non-crystalline Ga2O3, Ga atom (bonded to 4 O; 3.77 Å from the defect) at interstitial H (charge -1; as H on metal; nearest metals Ga at 1.6 Å, Ga at 2.5 Å, Ga at 2.6 Å, Ga at 2.8 Å and Ga at 3.7 Å) by r2SCAN (remark: such values missed their lab check; a learned potential made the glass; usually not the lowest form at this charge; includes a lasting rearrangement of the glass) → quadrupole coupling C_Q of ⁷¹Ga -12.8 MHz, field-gradient asymmetry η 0.54
antipolar orthorhombic (Pbca) ZrO2 with Y on 6.25% of the cation sites and Ta on 6.25% of the cation sites, clamped to the polar phase's (001) plane at 0% biaxial strain, in its own lowest orientation, one quasi-random Zr28Y2Ta2O64 cell by r²SCAN+rVV10 → effective coordination number of Y 6.9, mean bond length of Y 2.265 Å, effective coordination number of Zr 6.8, mean bond length of Zr 2.149 Å, effective coordination number of Ta 6.8, mean bond length of Ta 2.053 Å
amorphous-like RuO2 layer on Ru(0001) with 3.8 surface OH per nm² (modelling Ru's native oxide), reaction [C2H3O2]* + MoCl5 → Cl* + [C2H3O2]MoCl4* at a full inhibitor layer of acetic acid (bound by AcOH + OH* → C2H3O2* + H2O; 3.8 per nm²), less one molecule per cell,, 1.57 nm² cell, gas at 10 Pa by transition-state theory on r²SCAN+rVV10 (remark: not checked against measurements; one patch of a glass that a learned potential made; the reference layer relaxed to a lower form; with estimated vibrations) → log10 of the forward rate per site in s⁻¹, ignoring the reverse reaction (400 °C) 4.1
the reaction 27/4 RhSi(s) + [RhCl3]2(g) → 7/4 Rh5Si3(s) + 3/2 SiCl4(g) by RPBE//rev-vdW-DF2 (remark: this method missed its lab check, putting depositions too far uphill) → electronic reaction energy -6.87 eV, reaction free energy with each gas at 1 bar (200 °C) -7.11 eV, reaction free energy with each gas at 1 bar (300 °C) -7.16 eV, reaction free energy with each gas at 1 bar (400 °C) -7.20 eV
a parallel bilayer of WS2 on MoS2 in AbA BcB stacking, sites lettered from the bottom, anions in capitals, strained to a common lattice, doped by two symmetric gates, carriers at 300 K, atoms held fixed, steps are vacuum above minus below, each extrapolated to the plane midway between the outermost atoms by r²SCAN+rVV10 (remark: this method missed its lab check) → electrostatic potential step with 3×10¹³ holes per cm² 50.3 mV, electrostatic potential step with 1×10¹³ holes per cm² 5.9 mV, electrostatic potential step with 0.3×10¹³ holes per cm² -13.4 mV, electrostatic potential step with no carriers -22.4 mV, electrostatic potential step with 0.3×10¹³ electrons per cm² 8.0 mV, electrostatic potential step with 1×10¹³ electrons per cm² 78.8 mV
IrF6 + N2H4 → Ir(NH2NH)F5 + HF (gas-phase protonolysis) by r²SCAN-D4//ωB97X-D3(BJ) (remark: the same calculation in ωB97M-V missed its lab check on transition metals' reaction enthalpies; spin-contaminated; strong spin-orbit coupling is left out) → reaction enthalpy at 298 K -186.8 kJ/mol
non-crystalline InGaZnO4, O atom (bonded to 1 In and 2 Ga; 3.82 Å from the defect) at interstitial H (charge +1; as a hydroxyl; nearest metals Ga at 2.4 Å, Ga at 2.7 Å, Zn at 2.7 Å, Ga at 2.8 Å and Ga at 3.2 Å) by r2SCAN (remark: such values missed their lab check; a learned potential made the glass; includes a lasting rearrangement of the glass) → quadrupole coupling C_Q of ¹⁷O 5.53 MHz, field-gradient asymmetry η 0.21
out-diffusion of hydrogen at the (111) face of iridium, the most weakly bound atom of an adsorbed layer of 10.3 H atoms/nm² (6 per cell), with the others left on the surface, from its most stable site up to 2.15 Å deep to that on the surface by RPBE on rescaled rev-vdW-DF2 geometries (remark: not checked against measurements; metastable, as a structure with another adatom moved lies lower; a lower route may have been missed; the saddle leads to a state with another adatom moved) → overall barrier (without zero-point energy) 0.04 eV
near-interfacial V_O defect with one N atom added, a-Al2O3 on a-InGaZnO4, 6.4 Å into the amorphous InGaZnO4 from interface 1 by r2SCAN (remark: one site in one model; a metastable level in HSE06; the glass itself may hold the carrier; the same calculation in HSE06 missed its lab check) → transition level above valence band of amorphous InGaZnO4 (0/-1) 0.67 eV
gas-phase dissociation InMe(NHtBu) → InMe + NHtBu by PBE0-D3(BJ)//ωB97X-D3(BJ) (remark: not checked against measurements) → bond dissociation energy at 0 K 1.35 eV
aqueous ligand exchange reaction [Hf(OH)6]²⁻ + H3PO4 → [Hf(HPO4)(OH)4(H2O)]²⁻ + H2O, ligand, in any protonation state: phosphate by PBE0-D3(BJ)/SMD//B3LYP-D4 with 12 explicit outer waters (remark: not checked against measurements, and ωB97M-V/SMD's mean absolute error on binding constants is 1.8 log units; a structure keeps a stray imaginary mode) → log10 of the equilibrium constant at 25 °C 12.8
Si-N bond breaking by H2O (aqueous, Si3N4 cluster model Si(NHSiH3)2(NH2)-NH2), 3 further explicit waters, in pure water, an alternative to the lowest path found, associative path by ωB97M-V/C-PCM//B3LYP-D4 (remark: this method missed its lab check; ωB97M-V's Si-N barriers are far below those from measured etch rates) → Gibbs energy barrier at 25 °C (largest rise from the reactants or any minimum reached first) 85.4 kJ/mol
SiO2/4H-SiC structure with polar interfaces, Si dangling bond (backed by three O) (charge -1; 4.7 Å into the amorphous SiO2 from the interface at the Si face (0001) of 4H-SiC; nearest its centre are Si at 0.0 Å, O at 1.7 Å and O at 1.7 Å) in a stack by PBEsol on HSE06 geometries (remark: atoms' shifts narrowly missed their lab check; one small model of the interface) → initial-state Si 2p binding-energy shift caused by the defect (one atom 3.9 Å from the defect's centre) -0.68 eV, initial-state Si 2p binding-energy shift caused by the defect (mean over 2 atoms 4.0 Å from the defect's centre) -0.66 eV
ZrN (space group Fm-3m), fluorine at an interstitial site, under 1 bar of F2, if no compound forms by RPBE on rescaled r²SCAN geometries (remark: not checked against measurements) → log10 of the solubility in F atoms per host atom (100 °C) -12.0, log10 of the solubility in F atoms per host atom (400 °C) -8.8, log10 of the solubility in F atoms per host atom (800 °C) -7.3
interstitial B at the coincidence interface of Si-terminated CoSi2(111) with β-Si3N4(0001), one solute atom per 0.49 nm², matched at 4:1 surface cells, rotated by 0°, Si3N4 strained by -1.2% and -1.2% by r2SCAN (remark: this method missed its lab check; an idealized interface, with no sites tried inside the Si3N4; the fracture surfaces are metastable; includes a transfer of charge that parted faces wouldn't have) → Rice-Wang change in the work of separation per solute atom (negative if embrittling) (solute on the Si3N4 fracture surface) -2.48 eV, change in the work of separation per area (solute on the Si3N4 fracture surface) -0.81 J/m²
(2×2)-O/Ru(0001) (0.25 ML, hcp hollow), surface Ru atom (bonded to 9 Ru, and to Cl of the adsorbate; 1.2 Å below the adsorbate-free surface's top heavy atom; one of 3 alike) beside reacted InCl3 (split into In (on Ru) and 3 × Cl (on Ru)), coverage 0.99 per nm² by r²SCAN ΔSCF on r²SCAN+rVV10 geometries (remark: its lab check passed, but had no case like this; other products may be lower) → core-level Ru 3d5/2 binding energy (from the Fermi level, calibrated to one measured line) 279.74 eV, core-level Ru 3d5/2 binding-energy shift (relative to the substrate's own line) -0.25 eV, initial-state part of the Ru 3d5/2 shift (relative to the substrate's own line) -0.21 eV, final-state (screening) part of the Ru 3d5/2 shift (relative to the substrate's own line) -0.04 eV